Computed values

When the reaction MoCp2Cl2* → Mo(cyclo[CCHCHCHCH])CpCl2* + H* on Mo(110) precovered with 5.7 CH3 per nm² (1.75 nm² surface supercell) is calculated with harmonic transition-state theory on RPBE//rev-vdW-DF2 (remark: any barrier to entering the layer is left out; may be too fast, as any rise to the separated fragments isn't counted), the base-10 logarithm of the reaction probability per incident gas molecule at 300 °C, if not blocked by the layer is -17.6.
We ran harmonic transition-state theory on r²SCAN+rVV10//rev-vdW-DF2 on the elementary step CH$_{3}$CH$_{2}$I* → CH$_{2}$CH$_{2}$I* + H* on Ru(0001) precovered with 1.9 cyclopentadienyl groups per nm² (1.59 nm² surface supercell) (remark: the same calculation in rev-vdW-DF2 missed its lab check on clean surfaces' barriers; any barrier to entering the layer is left out; the saddle is mainly another motion than the bond's breaking; may be too fast, as any rise to the separated fragments isn't counted; a reactant or product has no intact minimum; further bonds break past the saddle) and found that its base-10 logarithm of the reaction probability per incident gas molecule at 300 °C, if not blocked by the layer is 0.0.
When N$_{2}$H$_{4}$* dissociation to NH$_{2}$NH* + H* on F/Ir(211) with 12.8 F atoms/nm² (1.09 nm² surface supercell) is calculated with harmonic transition-state theory on r²SCAN+rVV10//rev-vdW-DF2 (remark: the same calculation in rev-vdW-DF2 missed its lab check on clean surfaces' barriers; any barrier to entering the layer is left out), the base-10 logarithm of the reaction probability per incident gas molecule at 300 °C, if not blocked by the layer is 0.0.